Calculated properties

| Compound | Symmetry | Case | Method | Remark | Result |
|---|---|---|---|---|---|
| hexagonal InMo3Se3 (10-10) surface | P63/m, hexagonal | - | RPBE | relaxed again to a volume 9% larger than its try's | Ead of H using RPBE 0.35 eV; *OH adsorption energy ΔE from RPBE -0.462 eV; H adsorption energy minus OH adsorption energy (RPBE) 0.81 eV |
| orthorhombic ordered W0.8125Mo0.1875 | Amm2, orthorhombic | - | RPBE | - | Ead of H using RPBE -0.63 eV; Ead of N using RPBE -1.68 eV; RPBE adsorption energy of H relative to that of N 1.05 eV |
| LaNi2Ga5 | Immm | (103) surface | RPBE | - | Ead of H using RPBE -0.09 eV; Ead of S using RPBE -1.28 eV; RPBE adsorption energy of H relative to that of S 1.19 eV |
| tetragonal Pd4Pt4Ag (301) surface | I4/mmm, tetragonal | slab: large | RPBE | - | Ead of H using RPBE -0.51 eV; *CO adsorption energy ΔE from RPBE -1.659 eV; H adsorption energy minus CO adsorption energy (RPBE) 1.15 eV |
| cubic Re4As5S4 (100) surface | F-43m, cubic | - | RPBE | - | Ead of H using RPBE -0.40 eV; *NH adsorption energy ΔE from RPBE 1.61 eV; H adsorption energy minus NH adsorption energy (RPBE) -2.01 eV |
| orthorhombic SrSn3Sb4 (001) surface | Pnma, orthorhombic | - | RPBE | relaxed again to a volume 8% larger than its try's | Ead of H using RPBE -0.46 eV; *OH adsorption energy ΔE from RPBE -1.40 eV; H adsorption energy minus OH adsorption energy (RPBE) 0.94 eV |
| hexagonal Pt2GaSi2 (10-10) surface | P63/mmc, hexagonal | - | RPBE | - | Ead of H using RPBE -0.33 eV |
| cubic Ac2TlIn (110) surface | Fm-3m, cubic | - | RPBE | - | Ead of H using RPBE -0.438 eV; *CO adsorption energy ΔE from RPBE -1.03 eV; H adsorption energy minus CO adsorption energy (RPBE) 0.60 eV |